Calculated properties

tetragonal intermetallic LaTiTaIr₂ (I4̄m2) | r2SCAN | wavelength of the dip in reflectivity: 420 nm | reflectance at the local minimum of the reflection spectrum: 40 %
La4SnAs2Te (P2/m) | r²SCAN+rVV10 | wavelength of the dip in reflectivity: 740 nm | reflectance at the local minimum of the reflection spectrum: 31 %
tetragonal intermetallic La₂MgPd₄Al₃ (P4̄m2) | r2SCAN | wavelength of the dip in reflectivity: 400 nm | reflectance at the local minimum of the reflection spectrum: 32 %
tetragonal intermetallic CoGa₅ (I4/mcm) | r2SCAN | wavelength of the dip in reflectivity: 480 nm | reflectance at the local minimum of the reflection spectrum: 62 %
tetragonal barium zinc aluminum germanide Ba₂ZnAl₄Ge₃ (P4̄m2) | r2SCAN | wavelength of the dip in reflectivity: 450 nm | reflectance at the local minimum of the reflection spectrum: 54 %
rhombohedral intermetallic Ba₈PdPt₃ (R3̄m) | r²SCAN+rVV10 | wavelength of the dip in reflectivity: 420 nm | reflectance at the local minimum of the reflection spectrum: 17 %
orthorhombic intermetallic LaAuIn (Pnma) | r2SCAN | wavelength of the dip in reflectivity: 740 nm | reflectance at the local minimum of the reflection spectrum: 51 %
tetragonal intermetallic La₅CuZn₄ (P4/mmm) | r2SCAN | wavelength of the dip in reflectivity: 650 nm | reflectance at the local minimum of the reflection spectrum: 57 %
tetragonal intermetallic Hf₂WGa₂ (P4/mbm) | r2SCAN | wavelength of the dip in reflectivity: 650 nm | reflectance at the local minimum of the reflection spectrum: 37 %
monoclinic La₄BiSb₂N₂ (C2/m) | r²SCAN+rVV10 | wavelength of the dip in reflectivity: 440 nm | reflectance at the local minimum of the reflection spectrum: 36 %
orthorhombic intermetallic TiCo₅ (Cmmm) | r2SCAN | wavelength of the dip in reflectivity: 600 nm | reflectance at the local minimum of the reflection spectrum: 58 %
Mg2IrSi (P63/mmc) | r2SCAN | wavelength of the dip in reflectivity: 670 nm | reflectance at the local minimum of the reflection spectrum: 47 %